We ran r2SCAN+rVV10 on an m-HfO2 (110) slab in vacuum (P21/c, 8 cation layers) (equilibrium in-plane lattice, per-area values based on the as-cut area, adsorbate-free) (remark: not checked against measurements) and found that its ECN of cation layer 1 from each surface, averaged over the two sides is 5.4, its ECN of cation layer 2 from each surface, averaged over the two sides is 6.5, its ECN of cation layer 3 from each surface, averaged over the two sides is 6.6 and its ECN of cation layer 4 from each surface, averaged over the two sides is 6.7. When a freestanding ZrO2 membrane with (111) faces and 3 cation layers, derived from the polar oIII polymorph (Pca2_1) (uncapped film with its in-plane lattice relaxed, polar direction c, areas of the unrelaxed cut, sides named by that cut's polarization) is calculated with r2SCAN+rVV10 (remark: not checked against measurements; the film left that phase as it relaxed, and what it became depends on the search), the effective coordination number (ECoN) of cation layer 1 from the positive polar face is 6.6, the effective coordination number (ECoN) of cation layer 2 from the positive polar face is 7.0 and the effective coordination number (ECoN) of cation layer 3 from the positive polar face is 6.6.